Simulation summary

[DFT (PBEsol)] Fe4Ge (space group I4/m): density of states within about 0.2 eV of the Fermi energy = 0.741 states/eV per atom, electron spin polarization in an energy window around E_F = 14.87 %, modulus of rigidity (Hill average) = 79.92 GPa, VRH-averaged elastic modulus E = 211.7 GPa, c11 = 301.6 GPa, c12 = 128.9 GPa
[DFT (r2SCAN)] Ti2Cr (space group I4/mmm), (101) surface, 14.5 Å thick film: density of states within about 0.2 eV of the Fermi energy = 1.469 states/eV per atom
[vdW-DF3-opt1] WSi2C3, (010) film, about 14 Å thick (on the ordered crystal's own axes): density of states within about 0.2 eV of the Fermi energy = 0.321 states/eV per atom
[optB88-vdW] Fe5Ir (space group P4/mmm): density of states within about 0.2 eV of the Fermi energy = 0.953 states/eV per atom, electron spin polarization in an energy window around E_F = 12.69 %, highest spin magnetic moment among all atomic sites = 2.696 μB